DFT results

At the rev-vdW-DF2 level, a substitutional Sn impurity at a lattice site 4.5 Å beneath the (0001) surface of Ti (remark: magnetic, but relaxed without spin) shows a height of Sn above the clean surface's top atoms of -4.45 Å, a displacement of Sn from the lattice site of 0.08 Å, a distance from Sn to the nearest Ti of 2.91 Å, a Bader charge of Sn of -1.59 e and a largest displacement of a host atom of 0.11 Å. At the rev-vdW-DF2 level, the RuAl(110) slab with one Sn atom substituted at the Ru site 4.2 Å below its Al/Ru-terminated surface shows a height of Sn above the clean surface's top atoms of -4.14 Å, a displacement of Sn from the lattice site of 0.09 Å, a distance from Sn to the nearest Al of 2.75 Å, a distance from Sn to the nearest Ru of 2.84 Å, a Bader charge of Sn of -0.45 e and a largest displacement of a host atom of 0.28 Å.